Simulation summary

At the r²SCAN molecular dynamics level, the recoil ejection of HfCl from the surface of a-HfO2 carrying 6.7 OH nm⁻², 6.7 nm⁻² of which were then replaced by Cl (kick along the outward surface normal applied to HfCl as a unit, 2 Hf-O and 3 Hf-Cl surface bonds, Hf 2.37 Å beneath the topmost atom, 1.19 nm² supercell, T = 0 K) (remark: not checked against measurements; a learned potential made the glass) shows an est. post-escape outward K.E. of HfCl2O (recoil energy 15.26 eV) of 1.11 eV, an est. post-escape outward K.E. of HfCl2O (recoil energy 16.57 eV) of 2.47 eV and an est. post-escape outward K.E. of HfCl2O (recoil energy 25.21 eV) of 9.12 eV.